DFT results

We ran TASK on a regular Si-Si bond with added NH near the interface of SiO2 on relaxed Si0.25Ge0.75(001) (at a depth of 0.7 Å in the Si0.25Ge0.75 from interface 2) (remark: one site in one model; shallow levels aren't counted; a lower structure may be missing) and found that its stable charge across the gap of Si0.25Ge0.75 is 0.00 e.